Calculations on trigonal Ga₂V₃TaC₂ (P3m1) with HISS yield a theoretical bandgap of 0.0 eV.

With HSE06+D3(BJ), we obtain for monoclinic As₄Se₄Br₃Cl (Cm) a theoretical bandgap of 1.6 eV.